Computed values

DFT (PBEsol) run on HfTi6Sn4 (R-3m) finished: volume = 19 Å^3/atom
r2SCAN+D3(BJ) run on rhombohedral PtCu6 (R-3m) finished: volume = 12 Å^3/atom
HSE06 hybrid DFT run on Be2Si2As3P (C2) finished: volume = 18 Å^3/atom
DFT (PBEsol) run on TiCu5Ag3 (Imm2) finished: volume = 14 Å^3/atom
r2SCAN meta-GGA run on Pd2Pt5Au3Ag (Cm) finished: volume = 16 Å^3/atom
EAM (force field) run on tetragonal Zr3Co2Au (P4/mmm) finished: volume = 18 Å^3/atom
PET-OMat-S (machine-learned potential) run on Na4Al2Sc2Te5Se3 (Cm) finished: volume = 27 Å^3/atom
HSE06 hybrid DFT run on monoclinic Mg2ZnHg7S6Se4 (C2) finished: volume = 26 Å^3/atom
PET-OMat-S (machine-learned potential) run on monoclinic Ag8Ge (C2/m) finished: volume = 18 Å^3/atom
HSE06 hybrid DFT run on tetragonal SrB2C2 (I4/mcm) finished: volume = 12 Å^3/atom
DFT (PBEsol) run on orthorhombic K2TlBr3 (Immm) finished: volume = 35 Å^3/atom
mBEEF run on tetragonal HfTa2Si2 (P4/mbm) finished: volume = 16 Å^3/atom